LDA gives monoclinic Co2P2SeS (P21, No. 4) (remark: doubtful: it includes the strain energy of another functional's geometry) an energy of mixing ΔE_mix (reference states: CoPS and CoPSe, both in space group P213) of 17.04 meV/atom.